Relaxed structures from a DFT study of SiHI2 adsorbed on Si-terminated NbSi2(10-12) precovered with 7.8 CH3 per nm²

They can include metastable forms and reference structures, such as a clean host or a free molecule. Learned potentials proposed many of the starting structures, and made any amorphous part.

A slab (C12H37I2Nb27Si61), relaxed in rev-vdW-DF2 with the first 45 atoms held:
139
Lattice="14.3393 0 0 -4.658 10.7008 0 0 0 25" pbc="T T F"
Si 10.837 1.617 6
Si 6.56 2.243 6.037
Si -0.275 5.184 6
Si 9.787 5.81 6.037
Si 2.952 8.751 6
Si -1.325 9.377 6.037
Si 13.782 0.504 6.487
Si 2.67 4.071 6.487
Si 5.897 7.638 6.487
Nb 8.364 0.541 6.881
Si 4.105 1.081 6.863
Nb 11.592 4.108 6.881
Si 7.332 4.648 6.863
Nb 0.479 7.674 6.881
Si 10.559 8.215 6.863
Nb 0.284 2.986 7.313
Nb 3.511 6.553 7.313
Nb 6.738 10.12 7.313
Nb 1.702 0.082 7.744
Nb 4.929 3.648 7.744
Nb 8.156 7.215 7.744
Si 9.119 3.031 7.763
Si -1.993 6.598 7.763
Si 1.234 10.165 7.763
Si 12.238 1.901 8.138
Si 1.126 5.468 8.138
Si 4.353 9.035 8.138
Si 6.803 2.023 8.588
Si 2.526 2.649 8.626
Si 10.03 5.59 8.588
Si 5.753 6.216 8.626
Si -1.082 9.157 8.588
Si 8.981 9.783 8.626
Si 9.748 0.911 9.076
Si -1.364 4.478 9.076
Si 1.863 8.045 9.076
Nb 4.331 0.947 9.47
Si 0.071 1.487 9.451
Nb 7.558 4.514 9.47
Si 3.298 5.054 9.451
Nb 10.785 8.081 9.47
Si 6.525 8.621 9.451
Nb 10.589 3.393 9.901
Nb -0.523 6.96 9.901
Nb 2.704 10.526 9.901
Nb 12.007 0.493 10.304
Si 5.086 3.454 10.319
Si 8.323 7.017 10.321
Nb 4.132 7.617 10.313
Nb 0.899 4.082 10.372
Si -2.79 10.582 10.368
Si 8.212 2.276 10.73
Si 11.452 5.859 10.677
Si 0.355 9.404 10.678
Si 2.771 2.421 11.104
Si 9.188 9.554 11.249
Si 4.945 10.224 11.167
Si 12.834 3.033 11.27
Si 5.995 6.008 11.31
Si 1.72 6.655 11.276
Si 5.75 1.301 11.606
Si 8.917 4.923 11.71
Si -2.139 8.5 11.723
Nb 6.763 8.538 11.934
Nb 3.587 4.968 11.966
Si -0.782 5.458 12.037
Nb 0.312 1.315 12.073
Si 10.42 1.911 12.136
Si 2.521 9.069 12.18
Nb 9.867 7.309 12.391
Nb 3.324 0.292 12.55
Nb 6.581 3.711 12.466
Nb 11.17 4.452 12.802
Nb 0.093 8.084 12.807
Si 12.053 0.284 12.909
Si 4.459 7.681 12.865
Nb 7.995 0.905 13.01
Si 1.332 4.269 13.049
Si 4.075 2.736 13.168
Si 7.454 6.374 13.301
Si -3.649 9.763 13.361
Si 8.94 3.285 13.515
Si -2.064 6.691 13.705
Si 1.054 10.367 13.696
Si 5.333 9.853 13.784
Si 1.767 2.107 14.041
H 3.638 5.387 14.043
H -1.462 3.811 14.085
C 3.84 6.489 14.221
H 6.529 3.819 14.341
Si 13.482 1.421 14.438
H 9.437 7.577 14.384
Si 6.011 2.124 14.454
H 0.851 6.265 14.53
H 2.905 6.891 14.629
C 9.619 8.693 14.571
H 11.484 2.756 14.687
C 0.935 5.177 14.711
H 8.604 9.09 14.683
C -2.2 9.971 14.749
H -1.275 10.598 14.729
C 12.541 3.03 14.809
H 10.52 4.979 14.785
C 9.675 4.254 14.99
H 4.581 6.442 15.029
H -1.866 8.969 15.035
H 0.4 8.242 15.094
H 0.006 4.856 15.193
C 7.158 6.298 15.216
C 0.96 9.21 15.248
H 8.903 4.915 15.389
H 1.765 5.022 15.417
H 6.251 6.851 15.47
H 10.124 8.66 15.547
H 7.035 5.283 15.61
H 6.68 8.746 15.552
H 1.978 8.942 15.565
C 5.772 9.358 15.583
H -2.778 10.4 15.579
C -2.041 6.642 15.655
H 12.668 3.442 15.823
H 10.014 3.583 15.786
H 7.98 6.8 15.754
I 8.427 1.159 15.944
C 1.767 2.374 15.932
H -1.897 5.606 15.992
H -3.016 6.97 16.049
H -1.258 7.254 16.125
H 4.964 8.78 16.06
H 0.427 9.682 16.089
C 13.504 0.595 16.162
H 2.561 3.093 16.169
H 5.958 10.235 16.213
H 0.811 2.793 16.277
H 7.968 10.652 16.299
H -4.603 10.695 16.381
H 1.976 1.466 16.512
I 5.25 2.777 16.849
H 13.447 1.393 16.918

A slab (C12H37I2Nb27Si61), relaxed in rev-vdW-DF2 with the first 45 atoms held:
139
Lattice="14.3393 0 0 -4.658 10.7008 0 0 0 25" pbc="T T F"
Si 10.837 1.617 6
Si 6.56 2.243 6.037
Si -0.275 5.184 6
Si 9.787 5.81 6.037
Si 2.952 8.751 6
Si -1.325 9.377 6.037
Si 13.782 0.504 6.487
Si 2.67 4.071 6.487
Si 5.897 7.638 6.487
Nb 8.364 0.541 6.881
Si 4.105 1.081 6.863
Nb 11.592 4.108 6.881
Si 7.332 4.648 6.863
Nb 0.479 7.674 6.881
Si 10.559 8.215 6.863
Nb 0.284 2.986 7.313
Nb 3.511 6.553 7.313
Nb 6.738 10.12 7.313
Nb 1.702 0.082 7.744
Nb 4.929 3.648 7.744
Nb 8.156 7.215 7.744
Si 9.119 3.031 7.763
Si -1.993 6.598 7.763
Si 1.234 10.165 7.763
Si 12.238 1.901 8.138
Si 1.126 5.468 8.138
Si 4.353 9.035 8.138
Si 6.803 2.023 8.588
Si 2.526 2.649 8.626
Si 10.03 5.59 8.588
Si 5.753 6.216 8.626
Si -1.082 9.157 8.588
Si 8.981 9.783 8.626
Si 9.748 0.911 9.076
Si -1.364 4.478 9.076
Si 1.863 8.045 9.076
Nb 4.331 0.947 9.47
Si 0.071 1.487 9.451
Nb 7.558 4.514 9.47
Si 3.298 5.054 9.451
Nb 10.785 8.081 9.47
Si 6.525 8.621 9.451
Nb 10.589 3.393 9.901
Nb -0.523 6.96 9.901
Nb 2.704 10.526 9.901
Nb 12.007 0.494 10.303
Si 5.086 3.454 10.319
Si 8.324 7.016 10.322
Nb 4.133 7.617 10.314
Nb 0.899 4.083 10.371
Si -2.79 10.582 10.368
Si 8.212 2.276 10.73
Si 11.452 5.859 10.678
Si 0.356 9.404 10.679
Si 2.771 2.422 11.104
Si 9.188 9.554 11.249
Si 4.944 10.224 11.168
Si 12.835 3.034 11.269
Si 5.996 6.009 11.311
Si 1.721 6.657 11.274
Si 5.75 1.302 11.606
Si 8.918 4.923 11.712
Si -2.138 8.501 11.724
Nb 6.764 8.538 11.934
Nb 3.587 4.97 11.965
Si -0.782 5.459 12.037
Nb 0.311 1.314 12.071
Si 10.422 1.911 12.135
Si 2.523 9.067 12.184
Nb 9.869 7.309 12.392
Nb 6.582 3.711 12.466
Nb 3.323 0.294 12.55
Nb 11.171 4.452 12.803
Nb 0.094 8.083 12.808
Si 12.055 0.285 12.908
Si 4.462 7.677 12.867
Nb 7.995 0.902 13.008
Si 1.332 4.278 13.05
Si 4.076 2.738 13.169
Si 7.459 6.375 13.301
Si -3.649 9.766 13.362
Si 8.941 3.28 13.513
Si -2.065 6.693 13.706
Si 1.052 10.369 13.695
Si 5.334 9.854 13.784
Si 1.763 2.116 14.04
H 3.555 5.403 14.027
H -1.439 3.82 14.081
C 3.87 6.474 14.226
H 6.533 3.819 14.342
Si 13.483 1.424 14.437
H 9.444 7.58 14.386
Si 6.013 2.126 14.459
H 0.907 6.293 14.515
C 9.619 8.697 14.571
H 11.495 2.772 14.663
C 0.945 5.204 14.705
H 2.991 6.92 14.71
H 8.602 9.09 14.678
H -1.276 10.604 14.73
C 12.552 3.041 14.8
H 10.503 4.979 14.792
C -2.201 9.976 14.751
C 9.672 4.239 14.997
H 4.659 6.345 14.976
H -1.867 8.973 15.038
H 0.388 8.251 15.095
H -0.001 4.922 15.177
C 7.175 6.305 15.219
C 0.954 9.215 15.248
H 8.892 4.881 15.41
H 1.76 5.027 15.423
H 6.29 6.889 15.483
H 10.12 8.669 15.549
H 7.022 5.293 15.611
H 6.688 8.767 15.559
H 1.971 8.941 15.565
C 5.773 9.368 15.585
H -2.78 10.405 15.578
C -2.044 6.644 15.656
H 12.668 3.449 15.816
H 10.026 3.561 15.781
H 8.018 6.777 15.751
I 8.405 1.152 15.947
C 1.757 2.383 15.931
H -1.927 5.605 15.995
H -3.009 6.999 16.049
H -1.245 7.237 16.124
H 4.97 8.781 16.06
H 0.425 9.691 16.089
C 13.501 0.599 16.162
H 2.55 3.102 16.17
H 5.947 10.249 16.213
H 0.8 2.802 16.272
H 7.974 10.642 16.291
H 0.059 0.013 16.389
H 1.965 1.476 16.513
I 5.239 2.796 16.849
H 13.424 1.396 16.916

A slab (C12H37I2Nb27Si61), relaxed in rev-vdW-DF2 with the first 45 atoms held:
139
Lattice="14.3393 0 0 -4.658 10.7008 0 0 0 25" pbc="T T F"
Si 10.837 1.617 6
Si 6.56 2.243 6.037
Si -0.275 5.184 6
Si 9.787 5.81 6.037
Si 2.952 8.751 6
Si -1.325 9.377 6.037
Si 13.782 0.504 6.487
Si 2.67 4.071 6.487
Si 5.897 7.638 6.487
Nb 8.364 0.541 6.881
Si 4.105 1.081 6.863
Nb 11.592 4.108 6.881
Si 7.332 4.648 6.863
Nb 0.479 7.674 6.881
Si 10.559 8.215 6.863
Nb 0.284 2.986 7.313
Nb 3.511 6.553 7.313
Nb 6.738 10.12 7.313
Nb 1.702 0.082 7.744
Nb 4.929 3.648 7.744
Nb 8.156 7.215 7.744
Si 9.119 3.031 7.763
Si -1.993 6.598 7.763
Si 1.234 10.165 7.763
Si 12.238 1.901 8.138
Si 1.126 5.468 8.138
Si 4.353 9.035 8.138
Si 6.803 2.023 8.588
Si 2.526 2.649 8.626
Si 10.03 5.59 8.588
Si 5.753 6.216 8.626
Si -1.082 9.157 8.588
Si 8.981 9.783 8.626
Si 9.748 0.911 9.076
Si -1.364 4.478 9.076
Si 1.863 8.045 9.076
Nb 4.331 0.947 9.47
Si 0.071 1.487 9.451
Nb 7.558 4.514 9.47
Si 3.298 5.054 9.451
Nb 10.785 8.081 9.47
Si 6.525 8.621 9.451
Nb 10.589 3.393 9.901
Nb -0.523 6.96 9.901
Nb 2.704 10.526 9.901
Nb 12.007 0.493 10.303
Si 5.086 3.454 10.319
Si 8.324 7.017 10.322
Nb 4.132 7.616 10.313
Nb 0.899 4.081 10.372
Si -2.79 10.582 10.368
Si 8.212 2.276 10.73
Si 11.452 5.859 10.677
Si 0.356 9.404 10.677
Si 2.772 2.421 11.104
Si 9.188 9.554 11.249
Si 4.945 10.224 11.167
Si 12.834 3.033 11.27
Si 5.995 6.008 11.31
Si 1.72 6.654 11.276
Si 5.75 1.301 11.606
Si 8.917 4.923 11.71
Si -2.139 8.5 11.723
Nb 6.763 8.538 11.934
Nb 3.587 4.968 11.967
Si -0.782 5.458 12.037
Nb 0.313 1.316 12.074
Si 10.421 1.911 12.136
Si 2.521 9.069 12.178
Nb 9.868 7.308 12.392
Nb 3.325 0.291 12.55
Nb 6.581 3.711 12.466
Nb 11.17 4.452 12.802
Nb 0.093 8.084 12.806
Si 12.054 0.284 12.908
Si 4.46 7.682 12.865
Nb 7.996 0.904 13.009
Si 1.332 4.267 13.049
Si 4.076 2.736 13.169
Si 7.454 6.374 13.301
Si -3.648 9.763 13.361
Si 8.94 3.284 13.514
Si -2.064 6.691 13.706
Si 1.054 10.367 13.695
Si 5.334 9.855 13.785
Si 1.768 2.106 14.041
H 3.65 5.386 14.046
H -1.463 3.81 14.087
C 3.838 6.491 14.221
H 6.53 3.819 14.342
Si 13.481 1.419 14.439
H 9.441 7.576 14.386
Si 6.012 2.124 14.457
H 0.841 6.259 14.534
H 2.896 6.887 14.619
C 9.621 8.692 14.572
H 11.483 2.754 14.689
C 0.934 5.171 14.713
H 8.605 9.087 14.682
C -2.199 9.97 14.749
H -1.274 10.597 14.729
C 12.54 3.028 14.811
H 10.519 4.976 14.787
C 9.674 4.252 14.991
H 4.572 6.454 15.035
H -1.865 8.966 15.034
H 0.397 8.242 15.091
H 0.009 4.844 15.197
C 7.157 6.3 15.215
C 0.959 9.208 15.246
H 8.902 4.914 15.389
H 1.767 5.021 15.416
H 6.248 6.851 15.467
H 10.124 8.662 15.548
H 7.034 5.284 15.61
H 6.678 8.748 15.555
H 1.978 8.937 15.561
C 5.772 9.362 15.585
H -2.777 10.398 15.578
C -2.039 6.64 15.655
H 12.668 3.439 15.825
H 10.012 3.579 15.786
H 7.977 6.803 15.754
I 8.42 1.158 15.945
C 1.768 2.37 15.932
H -1.904 5.602 15.991
H -3.009 6.978 16.051
H -1.249 7.244 16.124
H 4.962 8.786 16.063
H 0.429 9.68 16.089
C 13.505 0.591 16.163
H 2.554 3.097 16.168
H 5.96 10.24 16.212
H 0.809 2.777 16.28
H 7.98 10.632 16.293
H 0.064 0.006 16.387
H 1.989 1.464 16.511
H 13.429 1.387 16.919
I 5.245 2.781 16.851

A slab (C12H37I2Nb27Si61), relaxed in rev-vdW-DF2 with the first 45 atoms held:
139
Lattice="14.3393 0 0 -4.658 10.7008 0 0 0 25" pbc="T T F"
Si 10.837 1.617 6
Si 6.56 2.243 6.037
Si -0.275 5.184 6
Si 9.787 5.81 6.037
Si 2.952 8.751 6
Si -1.325 9.377 6.037
Si 13.782 0.504 6.487
Si 2.67 4.071 6.487
Si 5.897 7.638 6.487
Nb 8.364 0.541 6.881
Si 4.105 1.081 6.863
Nb 11.592 4.108 6.881
Si 7.332 4.648 6.863
Nb 0.479 7.674 6.881
Si 10.559 8.215 6.863
Nb 0.284 2.986 7.313
Nb 3.511 6.553 7.313
Nb 6.738 10.12 7.313
Nb 1.702 0.082 7.744
Nb 4.929 3.648 7.744
Nb 8.156 7.215 7.744
Si 9.119 3.031 7.763
Si -1.993 6.598 7.763
Si 1.234 10.165 7.763
Si 12.238 1.901 8.138
Si 1.126 5.468 8.138
Si 4.353 9.035 8.138
Si 6.803 2.023 8.588
Si 2.526 2.649 8.626
Si 10.03 5.59 8.588
Si 5.753 6.216 8.626
Si -1.082 9.157 8.588
Si 8.981 9.783 8.626
Si 9.748 0.911 9.076
Si -1.364 4.478 9.076
Si 1.863 8.045 9.076
Nb 4.331 0.947 9.47
Si 0.071 1.487 9.451
Nb 7.558 4.514 9.47
Si 3.298 5.054 9.451
Nb 10.785 8.081 9.47
Si 6.525 8.621 9.451
Nb 10.589 3.393 9.901
Nb -0.523 6.96 9.901
Nb 2.704 10.526 9.901
Nb 12.011 0.492 10.302
Si 5.068 3.453 10.327
Si 8.307 6.994 10.314
Nb 4.133 7.638 10.278
Si -2.769 10.597 10.341
Nb 0.915 4.061 10.41
Si 8.222 2.308 10.651
Si 11.436 5.839 10.664
Si 0.333 9.407 10.733
Si 1.74 6.68 11.136
Si 4.973 10.19 11.109
Si 12.844 3.053 11.268
Si 5.988 6.013 11.268
Si 9.152 9.559 11.251
Si 2.683 2.467 11.444
Si 5.647 1.375 11.759
Si 8.961 4.882 11.752
Si -2.122 8.488 11.752
Nb 0.271 1.308 11.994
Nb 3.575 5.024 11.956
Si 10.381 1.895 12.117
Si -0.761 5.451 12.072
Nb 6.726 8.518 12.088
Si 2.561 9.026 12.122
Nb 9.856 7.309 12.309
Nb 6.624 3.753 12.367
Nb 3.341 0.169 12.505
Nb 7.949 0.851 12.705
Nb 11.197 4.47 12.829
Si 4.393 7.595 12.826
Si 12.052 0.315 12.918
Nb 0.207 7.907 12.945
Si -3.686 9.812 13.131
Si 1.294 4.94 13.239
Si 4.219 2.874 13.312
Si 7.456 6.21 13.279
Si 1.074 10.324 13.522
Si -2.113 6.732 13.579
Si 8.973 3.072 13.673
Si 5.169 10.078 13.725
Si 2.472 6.93 14.013
H -1.436 3.856 14.161
Si 13.576 1.494 14.369
H 9.61 7.697 14.354
H 7.237 8.67 14.358
H 11.445 2.764 14.476
H 6.505 3.83 14.566
C 6.714 4.927 14.634
C 7.091 7.599 14.612
C 9.977 8.752 14.557
H 7.655 1.017 14.75
C 12.485 3.011 14.753
H 10.715 5.063 14.85
C 6.707 0.42 14.962
H 0.85 3.176 14.974
C 0.932 4.273 14.997
H 5.774 5.381 14.969
H 9.095 9.251 14.97
C 11.459 5.879 15.121
H 6.121 7.48 15.102
C 3.986 3.029 15.208
H 7.889 7.4 15.346
H 0.034 4.714 15.446
H 7.458 5.002 15.438
H -3.613 8.628 15.351
H 6.074 1.13 15.509
H 3.004 2.672 15.539
H 4.067 4.096 15.459
Si 0.038 8.413 15.475
C 9.09 3.077 15.608
H 1.783 4.524 15.64
C 5.34 9.967 15.639
I -1.558 10.532 15.623
H 10.837 6.581 15.694
H 2.39 10.342 15.655
H 4.747 2.487 15.787
H 12.48 3.33 15.806
H -2.149 5.438 15.804
C 3.011 6.825 15.846
H 9.893 2.384 15.902
H 9.338 4.056 16.044
H 3.94 6.246 15.958
H 6.377 9.837 15.977
H 9.612 0.206 16.062
C 13.77 0.824 16.149
H 8.157 2.723 16.073
H 4.743 9.145 16.059
H 3.203 7.844 16.215
H 1.104 9.043 16.317
H -4.549 10.679 16.288
H 2.239 6.392 16.498
H 12.786 0.577 16.579
H -0.166 1.666 16.738
I -0.715 7.094 17.571

A slab (C12H36Nb27Si60), relaxed in rev-vdW-DF2 with the first 45 atoms held:
135
Lattice="14.3393 0 0 -4.658 10.7008 0 0 0 25" pbc="T T F"
Si 10.837 1.617 6
Si 6.56 2.243 6.037
Si -0.275 5.184 6
Si 9.787 5.81 6.037
Si 2.952 8.751 6
Si -1.325 9.377 6.037
Si 13.782 0.504 6.487
Si 2.67 4.071 6.487
Si 5.897 7.638 6.487
Nb 8.364 0.541 6.881
Si 4.105 1.081 6.863
Nb 11.592 4.108 6.881
Si 7.332 4.648 6.863
Nb 0.479 7.674 6.881
Si 10.559 8.215 6.863
Nb 0.284 2.986 7.313
Nb 3.511 6.553 7.313
Nb 6.738 10.12 7.313
Nb 1.702 0.082 7.744
Nb 4.929 3.648 7.744
Nb 8.156 7.215 7.744
Si 9.119 3.031 7.763
Si -1.993 6.598 7.763
Si 1.234 10.165 7.763
Si 12.238 1.901 8.138
Si 1.126 5.468 8.138
Si 4.353 9.035 8.138
Si 6.803 2.023 8.588
Si 2.526 2.649 8.626
Si 10.03 5.59 8.588
Si 5.753 6.216 8.626
Si -1.082 9.157 8.588
Si 8.981 9.783 8.626
Si 9.748 0.911 9.076
Si -1.364 4.478 9.076
Si 1.863 8.045 9.076
Nb 4.331 0.947 9.47
Si 0.071 1.487 9.451
Nb 7.558 4.514 9.47
Si 3.298 5.054 9.451
Nb 10.785 8.081 9.47
Si 6.525 8.621 9.451
Nb 10.589 3.393 9.901
Nb -0.523 6.96 9.901
Nb 2.704 10.526 9.901
Nb 12.013 0.49 10.305
Si 5.076 3.441 10.307
Si 8.331 7.029 10.331
Nb 4.126 7.615 10.316
Nb 0.895 4.07 10.389
Si -2.78 10.586 10.377
Si 8.223 2.297 10.685
Si 11.441 5.851 10.692
Si 0.344 9.414 10.672
Si 2.805 2.441 11.145
Si 4.95 10.231 11.163
Si 12.817 3.012 11.295
Si 5.972 6.027 11.283
Si 1.716 6.622 11.27
Si 9.201 9.574 11.269
Si 5.723 1.32 11.65
Si 8.912 4.905 11.749
Si -2.148 8.489 11.719
Nb 3.59 4.934 11.978
Si -0.805 5.458 12.036
Nb 6.76 8.564 11.953
Nb 0.37 1.357 12.114
Si 10.393 1.917 12.141
Si 2.495 9.025 12.091
Nb 6.566 3.756 12.354
Nb 9.857 7.313 12.411
Nb 3.378 0.253 12.527
Nb 7.962 0.851 12.79
Nb 11.142 4.426 12.827
Nb 0.093 8.063 12.797
Si 12.029 0.284 12.941
Si 4.455 7.769 12.892
Si 1.317 4.168 13.042
Si 4.318 2.671 13.169
Si 7.439 6.376 13.237
Si -3.662 9.76 13.393
Si 8.828 3.163 13.539
Si -2.095 6.677 13.711
Si 1.136 10.329 13.667
Si 5.232 9.973 13.825
Si 2.031 2.075 13.995
H 3.899 5.438 14.09
H -1.408 3.88 14.152
C 3.811 6.556 14.23
Si 13.498 1.457 14.425
H 11.492 2.765 14.428
H 9.356 7.582 14.407
H 2.766 6.785 14.462
H 0.584 6.024 14.634
C 9.572 8.69 14.6
H 8.566 9.108 14.733
C -2.218 9.901 14.739
H -1.252 10.465 14.652
C 12.506 3.053 14.761
C 0.91 4.978 14.758
H 10.376 4.771 14.979
H 0.374 8.073 14.958
H -1.918 8.889 15.032
C 9.574 3.993 15.104
C 7.029 6.167 15.116
H 4.408 6.706 15.142
C 0.979 9.026 15.121
H 0.135 4.459 15.335
H 1.832 4.975 15.356
H 6.577 5.199 15.383
H 6.345 6.97 15.415
H 1.985 8.707 15.43
H 8.758 4.527 15.601
H 10.098 8.641 15.565
H -2.731 10.381 15.584
H 7.947 6.301 15.708
C -2.047 6.593 15.659
C 5.479 9.659 15.711
H 9.962 3.225 15.787
H 12.445 3.389 15.807
C 2.227 2.316 15.888
H 6.405 9.114 15.949
H 2.991 3.096 16.034
H -1.806 5.564 15.962
H 0.458 9.476 15.982
H 11.294 6.827 16.062
H -1.316 7.257 16.143
H 4.623 9.092 16.114
C 13.577 0.718 16.188
H 5.497 10.631 16.229
H 9.678 10.646 16.346
H 2.594 1.405 16.381
H 1.308 2.641 16.393
H 12.598 0.293 16.458
H -0.559 1.54 16.891
